Simulation summary

1. NiPtGe in #59, Cu_{Ni} defect, x_Cu = 8.33%: PBEsol lattice constant a 2.799 Å, cell parameter along the b axis 3.707 Å, c-axis lattice parameter 7.936 Å, mean dopant–neighbour distance over the 13 closest atoms 2.659 Å, relative change in volume per atom 0.395 %
2. ZnMgO2 in #8: r²SCAN lattice constant a 10.68 Å, cell parameter along the b axis 3.233 Å, c-axis lattice parameter 9.076 Å, β (conventional cell) 115.1 deg
3. RuMoSr2Ba2O8 in #5, Ca_{Sr} defect (site 1 of 2), 1 out of 6: PBE lattice constant a 5.584 Å, cell parameter along the b axis 13.27 Å, c-axis lattice parameter 5.589 Å, mean dopant–neighbour distance over the 9 closest atoms 2.694 Å, relative change in volume per atom -0.465 %
4. In4P3As in #160: r²SCAN lattice constant a 4.212 Å, c-axis lattice parameter 41.26 Å
5. MoW in #12, vanadium atom occupying a W lattice site (next to 4 Mo and 4 W), 1 out of 12: r²SCAN lattice constant a 9.960 Å, cell parameter along the b axis 3.152 Å, c-axis lattice parameter 8.927 Å, mean dopant–neighbour distance over the 8 closest atoms 2.718 Å, relative change in volume per atom -0.672 %
6. SnSe2O6 in Pa-3, Al substituting for Sn, 1 in 4: PBE lattice constant a 8.290 Å, mean dopant–neighbour distance over the 6 closest atoms 1.910 Å, relative change in volume per atom -3.368 %
7. PdPtTe2S2 in #6, Br_{Te} defect (3-fold site), 1 out of 8: PBE+D3(BJ) lattice constant a 4.724 Å, cell parameter along the b axis 3.805 Å, mean dopant–neighbour distance over the 3 closest atoms 2.599 Å, relative change in volume per atom 0.768 %
8. Ta2PdS4Se2 in #8: PBE+D3(BJ) lattice constant a 11.88 Å, cell parameter along the b axis 3.267 Å, c-axis lattice parameter 10.12 Å, β (conventional cell) 116.1 deg
9. HfSi3O8 in #5: PBEsol lattice constant a 7.485 Å, cell parameter along the b axis 7.634 Å, c-axis lattice parameter 7.520 Å
10. BiTe in P-3m1: PBE+D3(BJ) lattice constant a 4.414 Å, c-axis lattice parameter 23.87 Å; vs measured: a = 6.47 Å (298 K)
11. GaInN2 in #156, P_{N} defect (site 3 of 6), 1 out of 18: PBEsol lattice constant a 3.389 Å, c-axis lattice parameter 16.64 Å, mean dopant–neighbour distance over the 4 closest atoms 2.281 Å, relative change in volume per atom 3.255 %
12. TaSiC2 in P3m1: PBEsol lattice constant a 3.204 Å, c-axis lattice parameter 16.41 Å
13. alpha-PbO in P4/nmm: rev-vdW-DF2 lattice constant a 4.033 Å, c-axis lattice parameter 5.039 Å, density 9.046 g/cc, average nearest-neighbor distance ⟨d_NN⟩ 2.341 Å, average layer spacing d_avg 5.039 Å; vs measured: a = 3.976, c = 5.023 Å (tetragonal), density = 9.3 g/cm³ (litharge (tetragonal))
14. CrTiC2 in #166: PBEsol lattice constant a 2.933 Å, c-axis lattice parameter 14.44 Å
15. MgS in #186, Al_{Mg} defect (site 4 of 4), 1 out of 24: r²SCAN lattice constant a 4.006 Å, c-axis lattice parameter 25.97 Å, mean dopant–neighbour distance over the 4 closest atoms 2.306 Å, relative change in volume per atom -0.606 %
16. SnSiO4 in #65, Ga_{Sn} defect, biaxial ε_∥ = +2% on (001) ≡ {001}_tet, doping level 1/4: PBEsol lattice constant a 6.400 Å, cell parameter along the b axis 6.564 Å, c-axis lattice parameter 2.873 Å, mean dopant–neighbour distance over the 6 closest atoms 2.005 Å, relative change in volume per atom -1.611 %
17. Cs2FCl in #166, at a (0001) biaxial strain of -1.2%, indices referred to the ordered structure's axes: PBEsol lattice constant a 4.427 Å, c-axis lattice parameter 22.91 Å
18. famatinite Cu3SbS4, Pd_{Cu} defect (site 1 of 2), 1 out of 12: r²SCAN lattice constant a 5.368 Å, c-axis lattice parameter 10.85 Å, mean dopant–neighbour distance over the 4 closest atoms 2.363 Å, relative change in volume per atom 0.919 %
19. Mg2STe in #156: PBEsol lattice constant a 4.293 Å, c-axis lattice parameter 13.80 Å
20. HfTiSi4 in F222, Zr substituting for Hf, 1 in 6: PBE lattice constant a 4.950 Å, cell parameter along the b axis 8.484 Å, c-axis lattice parameter 8.776 Å, mean dopant–neighbour distance over the 10 closest atoms 2.766 Å, relative change in volume per atom 0.197 %
21. CuO in P42/mmc: PBEsol lattice constant a 2.897 Å, c-axis lattice parameter 5.103 Å, density 6.167 g/cc, average nearest-neighbor distance ⟨d_NN⟩ 1.930 Å, minimum distance between any two atoms 1.930 Å; vs measured: CuO (tenorite, C2/c): density = 6.4 g/cm³
22. AlGaIn2O6 in #146, Sn_{Al} defect, 1 out of 4: PBE lattice constant a 5.331 Å, c-axis lattice parameter 14.00 Å, mean dopant–neighbour distance over the 6 closest atoms 2.111 Å, relative change in volume per atom 4.042 %
23. Mo2S3Te in #31: rev-vdW-DF2 lattice constant a 3.252 Å, cell parameter along the b axis 13.14 Å, c-axis lattice parameter 5.593 Å
24. AlGa2PSb2 in #156: r²SCAN lattice constant a 4.194 Å, c-axis lattice parameter 10.31 Å